{"formula": "tetragonal ZnAl2Se4 (zinc aluminum selenide)", "sg": "P-42c, no. 112", "experimental value": "ZnAl2Se4 (chalcopyrite type, I-4): density = 4.37 g/cm³", "xc": "DFT (r2SCAN)", "crystallographic density Dx [g/cm³]": 3.89, "ΔE vs. competing phases [meV/atom]": 129, "cohesion energy [eV/atom]": 3.54}
{"formula": "orthorhombic YBiS3 (yttrium bismuth sulfide)", "sg": "Pnma, no. 62", "xc": "DFT (r2SCAN)", "crystallographic density Dx [g/cm³]": 5.01, "cohesion energy [eV/atom]": 4.45}
{"formula": "rhombohedral SiB2O5", "sg": "R32, no. 155", "xc": "r2SCAN+rVV10", "crystallographic density Dx [g/cm³]": 1.87, "ΔE vs. competing phases [meV/atom]": 56, "cohesion energy [eV/atom]": 6.66}
{"formula": "α-Zr", "sg": "P6_3/mmc, no. 194", "experimental value": "density = 6490 kg/m³ (343 K), cohesive energy = 610 kJ/mol (heat of sublimation)", "xc": "DFT (r2SCAN)", "crystallographic density Dx [g/cm³]": 6.45, "ΔE vs. competing phases [meV/atom]": 12, "cohesion energy [eV/atom]": 5.68, "DOS at EF [per eV per atom]": 0.76}
{"formula": "tetragonal Ba2In2SnN4 (barium indium tin nitride)", "sg": "P4/mmm, no. 123", "xc": "DFT (r2SCAN)", "crystallographic density Dx [g/cm³]": 5.20, "ΔE vs. competing phases [meV/atom]": 155, "cohesion energy [eV/atom]": 3.82, "DOS at EF [per eV per atom]": 0.50}
{"formula": "monoclinic SnNb2O5 (tin niobium oxide)", "sg": "Pc, no. 7", "xc": "r2SCAN+rVV10", "crystallographic density Dx [g/cm³]": 5.77, "ΔE vs. competing phases [meV/atom]": 54, "cohesion energy [eV/atom]": 6.42, "DOS at EF [per eV per atom]": 0.09}
{"formula": "orthorhombic intermetallic La3Sn", "sg": "Cmcm, no. 63", "xc": "DFT (r2SCAN)", "crystallographic density Dx [g/cm³]": 6.89, "ΔE vs. competing phases [meV/atom]": 15, "cohesion energy [eV/atom]": 4.29, "DOS at EF [per eV per atom]": 1.06}
{"formula": "monoclinic CuFeCrO3 (copper iron chromium oxide)", "sg": "P2_1/m, no. 11", "xc": "r2SCAN+U", "crystallographic density Dx [g/cm³]": 5.56, "ΔE vs. competing phases [meV/atom]": 79}
{"formula": "orthorhombic BaHfTe2 (barium hafnium telluride)", "sg": "Cmcm, no. 63", "xc": "DFT (r2SCAN)", "crystallographic density Dx [g/cm³]": 6.67, "ΔE vs. competing phases [meV/atom]": 75, "cohesion energy [eV/atom]": 4.63, "DOS at EF [per eV per atom]": 0.23}
{"formula": "tetragonal TcTa2K3O8F", "sg": "P4/mmm, no. 123", "xc": "DFT (r2SCAN)", "crystallographic density Dx [g/cm³]": 6.28, "ΔE vs. competing phases [meV/atom]": 60, "cohesion energy [eV/atom]": 5.84, "DOS at EF [per eV per atom]": 0.17}
{"formula": "Hf3Pd4Bi4", "sg": "P-43m", "xc": "DFT (r2SCAN)", "crystallographic density Dx [g/cm³]": 11.27, "cohesion energy [eV/atom]": 4.53}
{"formula": "tetragonal ZnHfN (zinc hafnium nitride)", "sg": "P4/nmm, no. 129", "xc": "DFT (r2SCAN)", "crystallographic density Dx [g/cm³]": 11.49, "ΔE vs. competing phases [meV/atom]": 63, "cohesion energy [eV/atom]": 5.42, "DOS at EF [per eV per atom]": 0.27}
{"formula": "tetragonal BaLaV2O6 (barium lanthanum vanadium oxide)", "sg": "I-4m2, no. 119", "xc": "r2SCAN+U", "crystallographic density Dx [g/cm³]": 6.49, "ΔE vs. competing phases [meV/atom]": 44}
{"formula": "hexagonal Mg5Se3S2", "sg": "P6_3/mmc, no. 194", "xc": "r2SCAN+rVV10", "crystallographic density Dx [g/cm³]": 3.65, "ΔE vs. competing phases [meV/atom]": 36, "cohesion energy [eV/atom]": 3.86}
{"formula": "trigonal Lu6MnCo9Si2 (lutetium manganese cobalt silicide)", "sg": "P-3m1, no. 164", "xc": "DFT (r2SCAN)", "crystallographic density Dx [g/cm³]": 10.56, "ΔE vs. competing phases [meV/atom]": 41, "cohesion energy [eV/atom]": 4.84, "DOS at EF [per eV per atom]": 0.45}
{"formula": "orthorhombic CaCuNiTe3 (calcium copper nickel telluride)", "sg": "Cmcm, no. 63", "xc": "DFT (r2SCAN)", "crystallographic density Dx [g/cm³]": 6.37, "ΔE vs. competing phases [meV/atom]": 197, "cohesion energy [eV/atom]": 3.46, "DOS at EF [per eV per atom]": 0.43}
{"formula": "rhombohedral ZnPtCrO3 (zinc platinum chromium oxide)", "sg": "R-3m, no. 166", "xc": "r2SCAN+U", "crystallographic density Dx [g/cm³]": 8.71, "ΔE vs. competing phases [meV/atom]": 100, "DOS at EF [per eV per atom]": 0.06}
{"formula": "orthorhombic CuZnGaS3 (copper zinc gallium sulfide)", "sg": "I2_12_12_1, no. 24", "xc": "DFT (r2SCAN)", "crystallographic density Dx [g/cm³]": 4.32, "ΔE vs. competing phases [meV/atom]": 3, "cohesion energy [eV/atom]": 3.64}
{"formula": "orthorhombic W4MnSi2 (tungsten manganese silicide)", "sg": "Cmme, no. 67", "xc": "DFT (r2SCAN)", "crystallographic density Dx [g/cm³]": 14.38, "ΔE vs. competing phases [meV/atom]": -5, "cohesion energy [eV/atom]": 6.53, "DOS at EF [per eV per atom]": 0.40}
{"formula": "monoclinic Ni2InSb3 (nickel indium antimonide)", "sg": "P2_1, no. 4", "xc": "r2SCAN+rVV10", "crystallographic density Dx [g/cm³]": 8.00, "ΔE vs. competing phases [meV/atom]": 85, "cohesion energy [eV/atom]": 3.64, "DOS at EF [per eV per atom]": 0.39}
{"formula": "CaNiN2", "sg": "Ibam", "xc": "DFT (r2SCAN)", "crystallographic density Dx [g/cm³]": 3.24, "ΔE vs. competing phases [meV/atom]": 105, "cohesion energy [eV/atom]": 4.55, "DOS at EF [per eV per atom]": 0.11}
{"formula": "Fe8Sn", "sg": "R-3", "xc": "DFT (r2SCAN)", "crystallographic density Dx [g/cm³]": 8.26, "ΔE vs. competing phases [meV/atom]": 24, "cohesion energy [eV/atom]": 4.49, "DOS at EF [per eV per atom]": 0.51}
{"formula": "hexagonal Mn2V3O8 (manganese vanadium oxide)", "sg": "P6_3, no. 173", "xc": "r2SCAN+U", "crystallographic density Dx [g/cm³]": 4.49, "ΔE vs. competing phases [meV/atom]": 38}
{"formula": "cubic K6CaSi8 (potassium calcium silicide)", "sg": "Pa-3, no. 205", "case": "no spin", "xc": "DFT (r2SCAN)", "crystallographic density Dx [g/cm³]": 1.55, "cohesion energy [eV/atom]": 3.10}